Computed values

In2GaAsSb2 (space group Imm2), (010) facet, 20.2 Å film by rVV10 => valence band maximum below the vacuum level 4.62 eV
Y2Ni2SiTe (space group R3m), (11-20) facet, 8.6 Å film by DFT (LDA) => valence band maximum below the vacuum level 3.49 eV